compound	symmetry	experimental value	functional	result
K3ZnH5	I4/mcm	-	DFT-HSE06	calculated lowest direct bandgap 4.86 eV
AgNiF6	P-1	-	r2SCAN+U	calculated lowest direct bandgap 0.51 eV
Ca3S2Br2	R-3m	-	DFT-HSE06	calculated lowest direct bandgap 4.91 eV
Na2TiS3	C2/m	-	DFT-HSE06	calculated lowest direct bandgap 2.29 eV; crystallographic density Dx 2.70 g/cc
CaGa6N6	P-3m1	-	r2SCANh	calculated lowest direct bandgap 1.36 eV; crystallographic density Dx 5.74 g/cc
Sn2WO5	C2/m	-	DFT-r2SCAN	calculated lowest direct bandgap 3.01 eV
RbK2GaBi2	Ibam	-	DFT-HSE06	calculated lowest direct bandgap 0.45 eV
NaBaNbS4	I-4	-	r2SCANh	calculated lowest direct bandgap 2.69 eV; crystallographic density Dx 3.19 g/cc
CdCrF6	R-3	-	r2SCAN+U	calculated lowest direct bandgap 1.12 eV
Cs2TiO3	Cmcm	-	DFT-HSE06	calculated lowest direct bandgap 5.14 eV
NaCu2InI6	C2	-	DFT-HSE06	calculated lowest direct bandgap 1.61 eV
RbSrBi	P4/nmm	-	DFT-HSE06	calculated lowest direct bandgap 1.33 eV
KFeCl3	Pnma	-	DFT-PBE	calculated lowest direct bandgap 0.43 eV
CaSc2TiS6	C2/m	-	DFT-HSE06	calculated lowest direct bandgap 2.18 eV
In2Te3	Cc	In2Te3 (F-43m): smallest direct gap 1.14 eV (298 K)	DFT-HSE06	calculated lowest direct bandgap 1.31 eV
As2TeSe2	C2	-	DFT-HSE06	calculated lowest direct bandgap 1.44 eV